Computed values

| formula | space group | method | remark | formation energy [eV/atom] | experimental value |
|---|---|---|---|---|---|
| magnesium nitride (Mg3N2) | #206 | rev-vdW-DF2 | doubtful: it includes the strain energy of another functional's geometry | -0.9 | formation enthalpy -461 kJ/mol (cubic) |
| Sr4Ba5 | #139 | r2SCAN | - | 0.0 | - |
| CuPtMg4 | #97 | PET-OMat-S (machine-learned potential) | - | -0.4 | - |
| CoMnBaP2 | #119 | r2SCAN | - | -0.8 | - |